DFT results

[r²SCAN+rVV10] surface-hydroxylated α-Al₂O₃(0001) with bridge-bonded OH at an areal density of 15.3 nm⁻², band of the bend of CH bonded to two C and Hf (the 2nd highest in wavenumber of 8 such; one mode per cell) at the reacting site after the step O-H* + Hf(MeCp)2Me(OMe) → O-Hf(MeCp)2(OMe)* + CH4, 1.4 nm² cell (remark: the product may have lower forms): share of the assigned vibration in the band = 78 %
[r²SCAN+rVV10] SiO₂(101) (α-cristobalite, 4.9 single silanols/nm²), band of the bend of OH bonded to Si (mixed with the Si-O stretch of OH bonded to Si; the lower in wavenumber of 2 such; 2 modes per cell) at the reacting site before the step O-H* + MoOCl4 → O-MoOCl3* + HCl, 1.6 nm² cell: share of the assigned vibration in the band = 70 %
[r²SCAN+rVV10] (0001) face of beta-Si₃N₄ carrying 6.0 NH₂ sites and 6.0 NH sites per nm², band of the rock of CH3 bonded to C (the lower in wavenumber of 2 such; 2 modes per cell) at the reacting site after the step N-H* + Hf(MeCp)2Me(OMe) → N-Hf(MeCp)2(OMe)* + CH4, 1.5 nm² cell (remark: the product may have lower forms): share of the assigned vibration in the band = 65 %
[r²SCAN+rVV10] Si(110) with adsorbed H covering the rest of the surface, band of the Si-Si stretch of SiH3 bonded to Si (mixed with the motion of the slab's own bonds; one mode per cell) at the reacting site after the step SiH4(g) → SiH3* + H* (at two bonded surface atoms (bare Si and bare Si)), 1.3 nm² cell (remark: the product may have lower forms; less sure, as it couples to atoms that were held): share of the assigned vibration in the band = 71 %
[r²SCAN+rVV10] hydroxylated monoclinic HfO₂(-111) with terminal and bridging OH densities of 2.3 and 2.3 nm⁻² respectively, band of the Hf-Cl stretch of Cl bonded to Hf (mixed with the skeletal bend at Hf bonded to seven O; 2 modes per cell) at the reacting site after the step O-HfCl3* + H2O → O-HfCl2(OH)* + HCl (earlier: HfCl4 binds at O-H and loses Cl as HCl), 1.3 nm² cell (remark: the product may have lower forms; less sure, as it couples to atoms that were held): share of the assigned vibration in the band = 38 %
[r²SCAN+rVV10] Ru(0001) (clean), band of the rock of CH3 bonded to N (the highest in wavenumber of 3 such; one mode per cell) at the reacting site before the step NMe2* + H* → HNMe2 (earlier: HNMe2 dissociates at a bond to H), 1.0 nm² cell: share of the assigned vibration in the band = 71 %
[r²SCAN+rVV10] hydroxylated m-ZrO₂(-111) surface (coverages in nm⁻²: terminal OH 2.3, bridging OH 2.3, H₂O 2.3), band of the wag of OH2 bonded to Zr (mixed with the rock of OH2 bonded to Zr; 3 modes per cell), 1.3 nm² cell: share of the assigned vibration in the band = 48 %